Computed values

GaN, In–Be complex (In_Ga–Be_Ga), charge 0, spin 1/2, about C1 symmetry, nucleus: N with 4 Ga at 1.95 Å, 2.99 Å from the atom with the most spin by HSE -> nitrogen-14 hyperfine interaction tensor eigenvalue closest to zero 1.72 MHz, ¹⁴N A-tensor eigenvalue of intermediate magnitude 1.76 MHz, ¹⁴N HFC tensor principal value of greatest magnitude 9.41 MHz, core spin-polarisation contribution to the ¹⁴N Fermi contact term -2.46 MHz
AlN, H–Hf complex (H_i–Hf_Al), charge +1, spin 1/2, about Cs symmetry, nucleus: N with 4 Al at 1.90 to 1.92 Å and 1 H at 2.05 Å, 2.05 Å from the atom with the most spin, mean of 2 alike by HSE (remark: this charge is never the stable one) -> nitrogen-14 hyperfine interaction tensor eigenvalue closest to zero 8.80 MHz, ¹⁴N A-tensor eigenvalue of intermediate magnitude 8.83 MHz, ¹⁴N HFC tensor principal value of greatest magnitude 22.4 MHz, core spin-polarisation contribution to the ¹⁴N Fermi contact term -4.16 MHz
h-BN (P63/mmc), Be on B's site next to Si on B's site, at the measured lattice, charge +1, spin 1/2, about C1 symmetry, nucleus: N with 3 B at 1.42 to 1.45 Å, 2.45 Å from the atom with the most spin by HSE -> nitrogen-14 hyperfine interaction tensor eigenvalue closest to zero -0.51 MHz, ¹⁴N A-tensor eigenvalue of intermediate magnitude -1.01 MHz, ¹⁴N HFC tensor principal value of greatest magnitude 7.21 MHz, core spin-polarisation contribution to the ¹⁴N Fermi contact term -2.77 MHz